Formula & Symmetry & System & Theory & Remark & Average outward movement of the atoms coordinating the defect site [Å] & Maximum host-atom displacement [Å] \\
\hline
Al5GaFe10 & C2 & neutral antisite aluminum on the iron sublattice (Al_Fe) (14-fold site), calculated in a cell of 32 atoms & DFT (PBEsol) & - & 0.017 & 0.118 \\
TiFe2Co5 & I4/mmm & neutral Fe-on-Ti antisite, 32-atom cell & DFT (PBEsol) & doubtful & -0.025 & 0.046 \\
Ti2CN & P3m1 & neutral Ti vacancy (site 5 of 6), 48-atom cell & DFT (r2SCAN) & - & 0.075 & 0.102 \\
YbZn11 & I41/amd & neutral Yb-on-Zn antisite (site 1 of 3), 24-atom cell & DFT (r2SCAN) & - & 0.069 & 0.096 \\
Co2YP2 & P-3m1 & neutral cobalt vacancy (V_Co), calculated in a cell of 30 atoms & DFT (r2SCAN) & - & 0.013 & 0.103 \\
TaZr3N4 & R-3m & neutral nitrogen vacancy (V_N) (next to 6 Zr), calculated in a cell of 32 atoms & DFT (r2SCAN) & - & 0.040 & 0.099 \\
CdPb2S3 & Immm & neutral sulfur vacancy (V_S) (site 2 of 2), calculated in a cell of 30 atoms & DFT (r2SCAN) & - & -0.083 & 0.225 \\
Pb8SSe6Te & Cmmm & neutral lead vacancy (V_Pb) (next to 1 S and 5 Se), calculated in a cell of 32 atoms & DFT (r2SCAN) & - & 0.110 & 0.155 \\
zinc aluminum selenide & P-42m & neutral aluminum vacancy (V_Al), calculated in a cell of 56 atoms & DFT (r2SCAN) & - & -0.444 & 0.840 \\
Al4Ga4N5As3 & Cm & neutral antisite gallium on the arsenic sublattice (Ga_As) (next to 4 Ga), calculated in a cell of 32 atoms & DFT (PBEsol) & - & -0.195 & 0.789 \\
Al3GaIn2Sb6 & P1 & neutral aluminum vacancy (V_Al) (site 3 of 3), calculated in a cell of 36 atoms & DFT (r2SCAN) & - & -0.278 & 0.413 \\
Ga3Cr & P42/mnm & neutral gallium vacancy (V_Ga) (2-fold site), calculated in a cell of 32 atoms & DFT (r2SCAN) & doubtful & 0.021 & 0.116 \\